Calculated properties

DFT (r2SCAN) gives tetragonal ordered Ge0.5Si0.5O2 [#109] (biaxial ε∥ = -3%, (001) plane) an energy relative to the unstrained cell of 25.09 meV/atom and a mean in-plane stress, positive in tension of -16.71 GPa.
PET-OMat-S (machine-learned potential) predicts that tetragonal TiMoN [#109] (+2% uniaxial deformation along [110], cell otherwise fixed) has an energy relative to the unstrained cell of 4.913 meV/atom and a uniaxial stress, positive in tension of 6.320 GPa.
DFT (r2SCAN) predicts that hexagonal SrTa4O11 [#182] (+2% uniaxial deformation along [1-100], cell otherwise fixed) has an energy relative to the unstrained cell of 2.740 meV/atom and a uniaxial stress, positive in tension of 3.620 GPa.
SevenNet-l3i5 (machine-learned potential) gives monoclinic InGa3N3Sb [#8] (biaxial ε∥ = -2.4%, (001) plane) an energy relative to the unstrained cell of 3.335 meV/atom and a mean in-plane stress, positive in tension of -1.154 GPa.